Computed values

At the optB88-vdW level, zinc-blende gallium nitride (F$\bar{4}$3m) (at a pressure of 3 GPa) shows a hole effective mass (harmonic mean over directions) of 0.347 mₑ. Experiment gives GaN (wurtzite, P63mc) at ambient pressure a hole mass of 0.8 m_e (approximate). At the optB88-vdW level, W4SeS7 (Cm) (-3% biaxial strain in the (100) plane) shows a hole effective mass (harmonic mean over directions) of 0.854 mₑ. At the PBE level, a 2D form of ordered WS$_{1.5}$Se$_{0.5}$ (-2% in-plane biaxial strain) shows a hole effective mass (harmonic mean over directions) of 0.461 mₑ, a strain-induced change in total energy of 13.52 meV/atom and an average in-plane stress (tensile positive) of -3.634 N/m. At the PBE level, Sc$_{2}$InGaSe$_{6}$ (scandium indium gallium selenide) (R3) (remark: doubtful) shows a hole effective mass (harmonic mean over directions) of 0.519 mₑ. According to r2SCAN, SrZnSn$_{2}$O$_{6}$ (strontium zinc tin oxide) (P4/mmm) (remark: doubtful) has a hole effective mass (harmonic mean over directions) of 1.221 mₑ. According to PBE, Ag$_{2}$TeO$_{3}$ (silver tellurite) (C2/m) (remark: doubtful) has a hole effective mass (harmonic mean over directions) of 1.326 mₑ. At the r2SCAN level, Na2CaSiO4 (I-42m) shows a hole effective mass (harmonic mean over directions) of 3.989 mₑ. According to PBE+D3, LiCuS (P63/mmc) (+2% biaxial strain in the (0001) plane) has a hole effective mass (harmonic mean over directions) of 0.288 mₑ, a strain-induced change in total energy of 8.740 meV/atom and a half-trace of the in-plane stress tensor (compression negative) of 4.607 GPa.